albertiniite (FeSO3·3H2O) | r2SCAN+U+rVV10 | shear modulus: 18.8 GPa | Young's modulus of elasticity: 48.6 GPa | Poisson's coefficient ν: 0.29 | mass density: 2.52 g/cm³ | bulk modulus: 38.9 GPa | universal anisotropy index A^U: 0.59 [experiment: density = 2.55 g/cm³]